Calculated properties

Formula, Symmetry, System, Theory, Remark, ²⁷Al isotropic hyperfine coupling constant [MHz], ²⁷Al anisotropic hyperfine constant b (A∥ = a + 2b) [MHz]
wurtzite aluminium nitride, -, "Zn incorporated on the Al sublattice adjacent to Zn incorporated on the Al sublattice, charge 0, spin 1, about Cs symmetry, nucleus: Al with 4 N at 1.87 to 1.90 Å, 2.91 Å from the atom with the most spin", HSE06, sensitive to the k-mesh; the isotropic part lacks core polarization, -10.8, 0.44
α-aluminum(III) oxide, R3̄c, "Zn incorporated on the Al sublattice adjacent to C incorporated on the O sublattice, charge -1, spin 1, about C1 symmetry, nucleus: Al with 5 O at 1.87 to 2.01 Å and 1 C at 1.91 Å, 1.91 Å from the atom with the most spin", HSE06, the isotropic part lacks core polarization, -25.2, 1.29
monoclinic zirconium(IV) oxide, -, "Hf incorporated on the Zr sublattice adjacent to Al incorporated on the Zr sublattice, charge 0, spin 1/2, about C1 symmetry, nucleus: Al with 6 O at 1.85 to 2.11 Å, part of the defect, 2.11 Å from the atom with the most spin", HSE06, "a lower, rearranged state exists; the isotropic part lacks core polarization", -14.9, 0.86
hafnium zirconate, Pc, "W incorporated on the Hf sublattice adjacent to Al incorporated on the Hf sublattice, polar orthorhombic phase, Hf and Zr in alternate (001) planes, charge -1, spin 1, about C1 symmetry, nucleus: Al with 6 O at 1.89 to 2.13 Å, part of the defect, 3.72 Å from the atom with the most spin", DD-PBE0 on HSE06 geometries, the isotropic part lacks core polarization, 4.26, 0.56
zircon-type ZrSiO₄, -, "P incorporated on the Si sublattice adjacent to Al incorporated on the Si sublattice, charge +1, spin 1/2, about Cs symmetry, nucleus: Al with 4 O at 1.71 to 1.81 Å, part of the defect, 1.81 Å from the atom with the most spin", HSE06, the isotropic part lacks core polarization, -22.0, 1.44
α-quartz germanium(IV) oxide, -, "F incorporated on the O sublattice adjacent to Al incorporated on the Ge sublattice, charge -1, spin 1/2, about C1 symmetry, nucleus: Al with 3 O at 1.72 to 1.74 Å and 1 F at 1.73 Å, part of the defect, 3.28 Å from the atom with the most spin", r²SCAN on HSE06 geometries, this charge is never the stable one; the isotropic part lacks core polarization, 1.34, 0.57
wurtzite GaN, P63mc, "Al on Ga's site next to Zn on Ga's site, charge 0, spin 1/2, about C1 symmetry, nucleus: Al with 4 N at 1.86 to 1.91 Å, part of the defect, 3.83 Å from the atom with the most spin", HSE06, the isotropic part lacks core polarization, -2.37, 0.25